DFT results

HfZrO<sub>4</sub> (space group #7), W substitutional on Hf next to a F substitutional on O (W<sub>Hf</sub>–F<sub>O</sub>), polar orthorhombic phase, Hf and Zr in alternate (001) planes, charge +1, spin 1, on the O site with 2 Hf and 1 Zr at a mean 2.11 Å, about C1 symmetry, nucleus: W with 6 O at 2.02 to 2.22 Å and 1 F at 2.14 Å, part of the defect and with the most spin by DD-PBE0 on HSE06 geometries (remark: transition-metal guests' couplings missed their lab check; much of the isotropic part may be the PAW potential's error; the PAW potential made test molecules' isotropic parts too large; the orbital term is left out, and may be large; the isotropic part lacks core polarization) → tungsten-183 isotropic HFCC -204 MHz
monoclinic HfO2 (space group P21/c), Sc on Hf's site next to Y on Hf's site, charge 0 by r2SCAN (remark: such values missed their lab check) → initial-state O 1s core-level binding energy shift relative to the pristine crystal for an atom 4.7 Å from the defect center 0.26 eV
GaN(0001) with 0.75 ML Cl (three per four top-layer Ga atoms), one impact of a neutral 25 eV Ar atom, perpendicular impact on a slab at 0 K, lateral offsets of 1.42 Å from Cl lying 1.8 Å above the uppermost host atom and 0.16 Å from Ga lying 0.1 Å below it, depth positive below that atom by r2SCAN molecular dynamics (remark: one trajectory, not a mean) → distance from the projectile to the nearest atom at 1.2 fs 3.67 Å, distance from the projectile to the nearest atom at 7.1 fs 3.08 Å, distance from the projectile to the nearest atom at 13 fs 2.53 Å, distance from the projectile to the nearest atom at 19.2 fs 2.08 Å, distance from the projectile to the nearest atom at 26.1 fs 1.92 Å, distance from the projectile to the nearest atom at 34 fs 2.22 Å
wurtzite GaN with Cr on 4.17% of the cation sites, stress-free, one quasi-random Ga46Cr2N48 cell by r2SCAN+rVV10 → average Bader charge of Ga 1.67 e, average Bader charge of Cr 1.60 e, average Bader charge of N -1.66 e